Simulation summary

BN (F-43m); dielectric-dependent hybrid r2SCAN; calculated band gap: 6.68 eV; vs measured: band gap 6.2 eV (zincblende, 298 K)